Computed values

At the rev-vdW-DF2 level, the bond scission of adsorbed IrO<sub>2</sub> that gives IrO* and O* on iridium (211) (remark: this method missed its lab check) shows an activation barrier from the adsorbed reactant of 0.36 eV.